compound  system  method  remark  result
surface step N2H4* + Cl* → NH2NH* + HCl* on an Mo(110) slab carrying 8.9 preadsorbed Cl atoms per nm²  1.12 nm² cell  rev-vdW-DF2  this method missed its lab check on clean surfaces' barriers; the layer rearranges into a higher form than its reference, and a lower one may exist; the barrier may be too high, as the path starts above the reactants' lowest state  activation barrier from the separately adsorbed reactants 0.82 eV; reverse activation barrier from the separately adsorbed products 0.69 eV
the reaction CH3CH* + O* → CH2CH* + OH* on Ru(10-15)  -  RPBE//rev-vdW-DF2  -  activation barrier from the separately adsorbed reactants 1.70 eV